[HSE] rhombohedral LaAlO3, point defect Pb_Al: nearest-neighbour Pb–O distance, charge state +1 = 2.06 Å, Pb off-site displacement, q = +1 = 0.00 Å, nearest-neighbour Pb–O distance, charge state -1 = 2.22 Å, Pb off-site displacement, q = -1 = 0.36 Å
[r²SCAN] amorphous gallium zinc oxide with an atomic Ga:Zn ratio of 1:5, Ga atom (bonded to 4 O; 3.80 Å from the defect) at an O vacancy holding one H (charge +1; as H on metal; the missing O was bonded to 1 Ga and 2 Zn; nearest metals Zn at 1.7 Å, Zn at 1.8 Å, Ga at 2.9 Å, Zn at 3.0 Å and Zn at 3.5 Å) (remark: not checked against measurements; a learned potential made the glass; without the cell's charged background, about 0.2 eV higher per unit of positive charge; with the core hole its sign may differ): ΔEB(Ga 1s, initial state) with respect to the pristine-film Ga average = 0.38 eV, initial-state contribution to the Ga 1s binding energy shift, referenced to the same atom with no defect present = 0.28 eV
[r²SCAN] additional C atom in a-Ta4N, avg. over cells, w/o ZPE (remark: not checked against measurements; a cell of the glass isn't fully settled; the settled glass's own saddles weren't calculated, which makes the barrier unsure; a most stable site has a host atom moved to another place, and a lower one may have been missed; the glass itself settled at a site, which makes this unsure; for H in metallic glasses such barriers are mostly above the measured ones; a learned potential made the glass): Ea for diffusion = 2.51 eV
[r2SCAN + harmonic transition-state theory] HfC [Fm-3m, cubic], F_i migration, ground state F on a C site with the C atom pushed out, 1 bar F2, dilute limit, no compound formation (remark: not checked against measurements; reaching this path from the most stable site may cost more): log10 permeability in atoms/(m·s) at 100 °C = -21.4, log10 permeability in atoms/(m·s) at 400 °C = -3.7, log10 permeability in atoms/(m·s) at 800 °C = 4.5
[RPBE//r2SCAN+rVV10] amorphous HfO2 with a surface OH density of 6.7 nm⁻², reaction O-AlCl2* + H2O → O-AlCl(OH)* + HCl (co-reactant's ligand exchange; following O-H* + AlCl3 → O-AlCl2* + HCl; the grafted Al is bonded to one O and one OH of the surface), calculated in a cell of 1.19 square nanometers (remark: r2SCAN+rVV10 missed its lab check on barriers; a lower path may exist; one patch of a glass that a learned potential made; the barrier may be largely the molecule's release from another site): reaction barrier with respect to the adsorbed initial state = 0.61 eV, relative energy of the TS (separated reactants = 0) = 0.53 eV, activation barrier for the reverse reaction, starting from the adsorbed products = 0.24 eV, overall ΔE‡ including the desorption step (greatest rise from any state to any that follows it) = 0.61 eV
[r2SCAN ΔSCF on r2SCAN+rVV10 geometries] fluorinated wurtzite-phase ZnO(10-10) carrying 11.9 F/nm², surface Zn atom (bonded to 2 F and 2 O, and to F of the adsorbate; 1.3 Å below the adsorbate-free surface's top heavy atom) beside reacted XeF2 (split into FXe (on O) and F (on Zn)), coverage = 0.75/nm2 (remark: its lab check passed, but had no case like this; the surface is metastable, as it has a lower form; other products may be lower): Zn 2p3/2 binding energy shift relative to the substrate peak = 0.68 eV, Zn 2p3/2 CLS in the initial-state approximation, relative to the substrate peak = -0.13 eV, screening component of the substrate-referenced zinc 2p3/2 binding-energy shift = 0.81 eV
[r2SCAN+rVV10] α-AlF3, (11-20) surface, ligand transfer F* + AlCl(CH3)2 → CH3* + AlFCl(CH3), which hands CH3 to a top Al atom (originally bonded to 5 F), simulation cell with a 1.39 nm² cross-section parallel to the surface (remark: this method missed its lab check on barriers; a higher saddle may lie on the way; a lower path may exist): energy barrier from the adsorbed state = 0.44 eV, transition-state energy vs. reactants at infinite separation = -1.96 eV, reverse activation barrier relative to the adsorbed products = 0.65 eV
[PBEsol on rescaled r2SCAN geometries] RuAl [Pm-3m, cubic], Mn-Mn pair (Mn on Al's site), CsCl type, 108-site supercell, r = 3.02 Å (lattice-site distance 2.98 Å), 4 common host neighbours, ferromagnetic configuration (remark: not checked against measurements; the lone Mn would take another site where the host is poor in Ru): binding energy Eb (positive values indicate an attractive interaction) = -0.090 eV
[HSE06 ΔSCF on r2SCAN+rVV10 geometries] GaAs(110) slab with each top Ga terminated by a single OH and each top As by a single H, surface O atom (bonded to Ga, and to Ti of the adsorbate; 0.1 Å below the adsorbate-free surface's top heavy atom) beside the adsorbed product of the step O-H* + TiCl4 → O-TiCl3* + HCl, coverage = 0.74/nm2 (remark: its lab check passed, but had no case like this; the surface is metastable, as it has a lower form; the product may have lower forms): O 1s core ionization energy (relative to the vacuum level of the surface with no adsorbate, calibrated using one experimental peak) = 535.90 eV
[LAK on r2SCAN geometries] amorphous indium gallium oxide with an atomic In:Ga ratio of 1:5, O atom (bonded to 1 In and 2 Ga at 1.81 to 2.57 Å), defect-free, melt-quenched sample 3 (remark: such values missed their lab check; a learned potential made the glass; the sign means little, as η is near 1): ¹⁷O quadrupolar coupling constant C_Q = 4.48 MHz
[RPBE] Cu Σ5 (310)[001] symmetric tilt grain boundary (fcc), stretched perpendicular to the GB plane at 0 K, in-plane lattice parameters fixed, bicrystal of 40 sites, 3.6 Å minimum width, GBs 12 Å apart, energy cutoff of 520 eV, strain measured from the undoped bicrystal length, tension taken as positive: normal traction at 0% strain = 0.7 GPa, normal traction at 3% strain = 4.5 GPa, normal traction at 6% strain = 7.6 GPa, normal traction at 9% strain = 9.6 GPa, normal traction at 12% strain = 11.5 GPa, normal traction at 15% strain = 12.8 GPa
[r²SCAN] hcp Ru Σ13 (31-40)[0001] symmetric tilt grain boundary containing Ni, solute at the Ru site with the most free volume, 1 atom per 0.83 nm² (remark: this method missed its lab check): segregation energy ΔE_seg from a bulk Ru substitutional site (negative if bound) = -0.06 eV